Simulation summary

MnBO4 (I-4) | DFT-PBE | calculated density: 2.84 g cm⁻³ | signed distance to the hull of all other phases (positive above): 104 meV per atom | cohesive energy of the solid: 5.50 eV per atom
Cs2KAs (P63/mmc) | DFT-PBE | calculated density: 2.62 g cm⁻³ | cohesive energy of the solid: 1.57 eV per atom | N(EF): 0.27 per eV per atom
Mn2NiTeO6 (R3) | r2SCAN+U | calculated density: 5.74 g cm⁻³
FeLiSiO4 (Pc) | DFT-PBE | calculated density: 2.90 g cm⁻³ | cohesive energy of the solid: 5.46 eV per atom
BiMnNa (P4/nmm) | r2SCAN+rVV10 | calculated density: 6.18 g cm⁻³ | signed distance to the hull of all other phases (positive above): -79 meV per atom | cohesive energy of the solid: 2.72 eV per atom
AlMnSc (P4122) | DFT-r2SCAN | calculated density: 4.03 g cm⁻³ | signed distance to the hull of all other phases (positive above): -12 meV per atom | cohesive energy of the solid: 4.02 eV per atom | N(EF): 0.83 per eV per atom
CoF3 (cobalt(III) fluoride) (C2) | r2SCAN+U | calculated density: 3.56 g cm⁻³ | signed distance to the hull of all other phases (positive above): 41 meV per atom [experimental value: CoF3 (phase not stated): density 3.88 g/cm³ (hexagonal crystals)]
V3Fe2CoO8 (R-3m) | DFT-r2SCAN | calculated density: 5.17 g cm⁻³ | N(EF): 0.82 per eV per atom